| Compound | Space group | Method | ΔE<sub>f</sub> [eV per atom] |
|---|---|---|---|
| NaNi<sub>2</sub>AlO<sub>6</sub> | P2/m, no. 10 | r2SCAN+U+rVV10 | -1.58 |